Computed values

amorphous HfO2 with 6.7 OH per nm², reaction O-H* + GaMe3 → O-GaMe2* + CH4 (GaMe3 = trimethylgallium) at a full inhibitor layer of (dimethylamino)trimethylsilane (bound by SiMe3(NMe2) + H* → SiC3H9* + C2H7N; 2.5 per nm²), less one molecule per cell,, 1.19 nm² cell / r2SCAN+rVV10 (remark: one patch of a glass that a learned potential made) / reacting H-C distance at the transition state: 1.42 Å / reacting Ga-O distance at the transition state: 1.92 Å / shortest of the 3 reacting O–H distances at the transition state: 0.98 Å / reacting O-H distance at the transition state, longest of 3: 4.15 Å / reacting Ga-C distance at the transition state: 2.21 Å
bare TiN(100), reaction [C2H5S]* + Mo(CO)6 → [C2H5S]Mo(CO)5* + CO at a full inhibitor layer of ethanethiol (bound by EtSH → C2H5S* + ½ H2; 5.0 per nm²), less one molecule per cell,, 1.78 nm² cell / r2SCAN+rVV10 / reacting Mo-S distance at the transition state: 3.21 Å / reacting Mo-C distance at the transition state: 2.86 Å